Calculated properties

At the r2SCAN meta-GGA level, PtRh6V in #123 shows an electronic density of states at the Fermi level N(EF) of 1.05 per eV per atom. At the r2SCAN meta-GGA level, Mg2LaGeN in #63 shows an electronic density of states at the Fermi level N(EF) of 0.087 per eV per atom. At the r2SCAN meta-GGA level, RhCoLaP2 in #119 shows an electronic density of states at the Fermi level N(EF) of 0.49 per eV per atom. At the r2SCAN meta-GGA level, Al2Co2Ge in #164 shows an electronic density of states at the Fermi level N(EF) of 0.59 per eV per atom. According to r2SCAN meta-GGA, AlMoV6 in #38 has an electronic density of states at the Fermi level N(EF) of 1.16 per eV per atom. At the r2SCAN meta-GGA level, Zn6AgIr in #25 shows an electronic density of states at the Fermi level N(EF) of 0.28 per eV per atom. According to r2SCAN meta-GGA, Ga3Ni2Ca3 in #63 has an electronic density of states at the Fermi level N(EF) of 0.47 per eV per atom. According to r2SCAN meta-GGA, Ga2Ti5Si2 in #64 has an electronic density of states at the Fermi level N(EF) of 0.71 per eV per atom. According to r2SCAN meta-GGA, AuPt6Rh in #123 has an electronic density of states at the Fermi level N(EF) of 1.02 per eV per atom. According to r2SCAN meta-GGA, VMn2Tl3Se6 in #12 has an electronic density of states at the Fermi level N(EF) of 0.37 per eV per atom. At the r2SCAN+rVV10 level, Pu2NiCsSe4 in #63 shows an electronic density of states at the Fermi level N(EF) of 0.33 per eV per atom. According to r2SCAN+U, Cr2SnV3P6O24 in #1 has an electronic density of states at the Fermi level N(EF) of 0.27 per eV per atom. According to r2SCAN meta-GGA, NbRh2 in Cmmm has an electronic density of states at the Fermi level N(EF) of 0.57 per eV per atom. According to r2SCAN meta-GGA, GaZn16Mg2 in #160 has an electronic density of states at the Fermi level N(EF) of 0.26 per eV per atom. At the r2SCAN+rVV10 level, BiSnBa2Sb in #59 shows an electronic density of states at the Fermi level N(EF) of 0.40 per eV per atom. According to r2SCAN meta-GGA, Ag2MgSr5 in #140 has an electronic density of states at the Fermi level N(EF) of 0.70 per eV per atom. At the r2SCAN meta-GGA level, InAu2Sb in #38 shows an electronic density of states at the Fermi level N(EF) of 0.36 per eV per atom. At the r2SCAN meta-GGA level, RhYSi in #14 shows an electronic density of states at the Fermi level N(EF) of 0.39 per eV per atom. According to r2SCAN meta-GGA, Ga3ZnCa2 in #69 has an electronic density of states at the Fermi level N(EF) of 0.33 per eV per atom. At the r2SCAN meta-GGA level, YCeBa2O6 in #14 shows an electronic density of states at the Fermi level N(EF) of 0.52 per eV per atom. According to r2SCAN meta-GGA, Pd2RuY5 in #55 has an electronic density of states at the Fermi level N(EF) of 0.59 per eV per atom. At the r2SCAN meta-GGA level, Zn2PtBa in #166 shows an electronic density of states at the Fermi level N(EF) of 0.46 per eV per atom. According to r2SCAN meta-GGA, Ir2NiFe3 in #65 has an electronic density of states at the Fermi level N(EF) of 0.50 per eV per atom. At the r2SCAN meta-GGA level, InIr4Sc5 in #123 shows an electronic density of states at the Fermi level N(EF) of 0.23 per eV per atom. According to r2SCAN meta-GGA, Cu8Pd in #139 has an electronic density of states at the Fermi level N(EF) of 0.27 per eV per atom. At the r2SCAN meta-GGA level, Nb2ZrB4 in #71 shows an electronic density of states at the Fermi level N(EF) of 0.15 per eV per atom. According to r2SCAN meta-GGA, AlVAsO in #129 has an electronic density of states at the Fermi level N(EF) of 0.38 per eV per atom. According to r2SCAN meta-GGA, Zn4ScGd in #191 has an electronic density of states at the Fermi level N(EF) of 0.56 per eV per atom. At the r2SCAN meta-GGA level, NiCa2P in #38 shows an electronic density of states at the Fermi level N(EF) of 0.62 per eV per atom. According to r2SCAN meta-GGA, Pd3Ca4Ge in #25 has an electronic density of states at the Fermi level N(EF) of 0.44 per eV per atom. According to r2SCAN meta-GGA, ZrCrSi2 in Immm has an electronic density of states at the Fermi level N(EF) of 0.38 per eV per atom. According to r2SCAN meta-GGA, AgNi2Hf2 in #127 has an electronic density of states at the Fermi level N(EF) of 0.62 per eV per atom.